Simulation summary

crystal	system	functional	remark	result
interstitial-type B defect in an electrode/dielectric/electrode stack of Ru(0001) and amorphous Al$_2$O$_3$	interface #1, 1.5 Å from the electrode's outermost atomic layer, 10.5×10¹³/cm²	LAK	one site in one model; not checked against measurements	formation energy at the electrode's Fermi level (against α-rhombohedral B) -0.67 eV
O site occupied by Cl in a stack of amorphous ZrO$_2$ between two TiN(001) contacts with an extra 5.2 O per nm²	at interface 1, 2.1 Å away from the last atomic plane of the electrode, bonded to 1×Ti and 2×Zr, 8.6×10¹³ cm⁻²	LAK	one site in one model; includes a wider rearrangement of the stack; not checked against measurements	formation energy with the electron reservoir at the electrode Fermi level and Cl$_2$ and O$_2$ molecules as the atomic reservoirs 3.22 eV